[HSE06] an O vacancy near the interface of amorphous Al2O3 on amorphous SiO2, 3.2 Å into the amorphous Al2O3 from interface 2, at a site bonded to 3 Al (remark: one site in one model; not converged with the cell's size; an unsure charge correction; a lower structure may be missing; this method missed its lab check): transition level above valence band of amorphous Al2O3 (+2/0) = 3.67 eV, transition level below conduction band of amorphous Al2O3 (+2/0) = 1.77 eV, transition level above valence band of amorphous SiO2 (+2/0) = 4.15 eV, transition level below conduction band of amorphous SiO2 (+2/0) = 3.32 eV